DFT results

| Crystal | Theory | Remark | Energy of the segregated solute minus that at its most stable site in bulk Ru [eV] |
|---|---|---|---|
| O diffusion along the (11-23)[1-100] symmetric tilt grain boundary in hcp Ru | r2SCAN meta-GGA | this method missed its lab check | -1.72 |